Calculated properties

According to PBEsol at r2SCAN's lattice, Si on Al's site next to interstitial H in alpha-Al2O3 (R-3c) (charge 0, C1 symmetry, local vibrational mode: the 2nd highest of 3, a bend or wag of H across its bond to Si) (remark: the structure may be metastable in r2SCAN) has a harmonic vibrational wavenumber of 1186 1/cm.

According to r2SCAN+rVV10, a gain peak (mostly the Si-H stretch of SiH2 bonded to two O; the lower in wavenumber of 2 such) in the infrared difference spectrum (after less before, reacting groups only, field normal to the surface, 20 cm-1 line width) of the step O-SiH3* + H2O → O-SiH2(OH)* + H2 (earlier: SiH3(NiPr2) binds at O-H and loses NiPr2 as HNiPr2) on SiO2(101) (α-cristobalite, 4.9 single silanols/nm²) (computational cell 1.6 nm² in area) (remark: such values missed their lab check in r2SCAN+rVV10; the product may have lower forms) has an ω_harm of 2250 1/cm.

According to RPBE at r2SCAN's lattice, As on Si's site next to interstitial N in diamond cubic Si (Fd-3m) (charge 0, Cs symmetry, local vibrational mode: the highest of 3) has a harmonic frequency calculated in the 64-atom host supercell with one k-point of 973 1/cm.

According to PBEsol, the band of the bend of GeH bonded to two Ge and Si (mixed with the bend of GeH bonded to Ge and two Si; 2 modes per cell) on Si0.5Ge0.5(100), with OH on each dimer's Si and H on its Ge, on alternate sides of the row (computational cell 1.2 nm² in area) (remark: one random arrangement of the alloy) has a mean harmonic wavenumber weighted by IR intensity of 529 1/cm.

According to r2SCAN, the H interstitial in 4H-carborundum (4H polytype, charge -1, C3v symmetry, local vibrational mode: the highest of 2) has a harmonic vibrational wavenumber of 1494 1/cm, a harmonic frequency calculated in the 96-atom host supercell with one k-point of 1496 1/cm and a harmonic frequency with the defect's H replaced by D of 1097 1/cm.

At the RPBE at r2SCAN's lattice level, the H-In pair (H(i)–In(Ga)) in gallium mononitride (charge -1, Cs symmetry, local vibrational mode: the 3rd highest of 3) shows a harmonic frequency calculated in the 72-atom host supercell with one k-point of 1168 1/cm.

At the r2SCAN+rVV10 level, the band of the N-H stretch of hydrogen-bonded NH2 bonded to Si (one mode per cell) at the reacting site after the step N-H* + Hf(NMe2)4 → N-Hf(NMe2)3* + HNMe2 on β-Si3N4(0001) with 6.0 NH2/nm² and 6.0 NH/nm² (computational cell 1.5 nm² in area) (remark: such values missed their lab check in r2SCAN+rVV10; the product may have lower forms) shows an ω_harm of 3386 1/cm and a harmonic frequency of the deuterated isotopologue (D replacing H) of 2456 1/cm.

At the ωB97X-D3(BJ) level, gaseous LaCl2I⁻ (doublet, anion of: dichloroiodolanthanum) shows a harmonic vibrational wavenumber (mode 2 of 6, in increasing order) of 45 1/cm, a harmonic vibrational wavenumber (mode 3 of 6, in increasing order) of 59 1/cm, a harmonic vibrational wavenumber (mode 4 of 6, in increasing order) of 163 1/cm, a harmonic vibrational wavenumber (mode 5 of 6, in increasing order) of 278 1/cm and a harmonic vibrational wavenumber (mode 6 of 6, in increasing order) of 290 1/cm.